Task: estimate the r2SCAN (VASP) result for interstitial Na at the (4,1) stacking fault on the (0001) plane of SiC (space group P63mc, No. 186) (4H polytype, Zhdanov notation read toward the Si face, charge state +1, relative to its most stable bulk site on the lower-energy side of the polar fault) (remark: not checked against measurements; uncertain by about 0.005 eV from the potential step across the fault).
Answer: site energy (4.1 Å from the fault's middle towards the anion face, beside 4 Si and 6 C) 1.795 eV, site energy (8.5 Å from the fault's middle towards the anion face, beside 4 C) 1.400 eV, site energy (8.5 Å from the fault's middle towards the cation face, beside 4 Si and 6 C) 1.842 eV, site energy (9.1 Å from the fault's middle towards the cation face, beside 4 C) 1.465 eV and site energy (9.1 Å from the fault's middle towards the anion face, beside 4 Si and 6 C) 1.777 eV

Task: estimate the HSE06 on r2SCAN geometries (VASP) result for Ca substituting for Ga at the (111) coherent twin boundary in GaAs (space group F-43m, No. 216) (polar rotation twin boundary, defect charge -1, with respect to the same defect in the bulk on the lower-energy side) (remark: not checked against measurements; uncertain by about 0.005 eV from the potential step across the fault).
Answer: site energy (1.2 Å from the fault's middle towards the anion face, in hexagonal stacking) -0.066 eV and site energy (2.0 Å from the fault's middle towards the cation face, in cubic stacking) -0.100 eV

Q: What does HSE06 on r2SCAN geometries (VASP) give for interstitial He at the I3 (T2) stacking fault on (0001) in Ge (space group P63/mmc, No. 194) (charge state 0, relative to its most stable bulk site) (remark: not checked against measurements)?
A: The site energy (0.0 Å from the fault's middle, beside 6 Ge) is -0.005 eV.

Task: estimate the PBEsol on rescaled r2SCAN geometries (VASP) result for Be on Al's site at the intrinsic stacking fault on (111) in Al (space group Fm-3m) (relative to its site in the bulk) (remark: not checked against measurements).
Answer: site energy (1.2 Å from the fault's middle, in hexagonal stacking) 0.054 eV, site energy (3.5 Å from the fault's middle, in cubic stacking) 0.025 eV and site energy (5.8 Å from the fault's middle, in cubic stacking) -0.012 eV